DFT results

formula  space group  system  theory  remark  result
rhombohedral Au6PdBa2Si  R-3m, no. 166  neutral native Ba interstitial, supercell of 30 atoms  r2SCAN-L  -  DOS near EF (about ±0.4 eV) 0.398 states/eV per atom
Mg4Ta3TiN8  R-3m  -  HSEsol  -  DOS near EF (about ±0.4 eV) 0.212 states/eV per atom
orthorhombic BiLa2Mg2SbO  Cmcm, no. 63  -  PBEsol  -  calculated bandgap energy 0.0 eV
monoclinic WTa2Te4S2  Cm, no. 8  -  r2SCAN+D3(BJ)  doubtful: the cell and its end members may not have kept one structure  ΔE_mix vs. C2/m Ta2WTe6 and C2/m Ta2WS6 12.57 meV atom⁻¹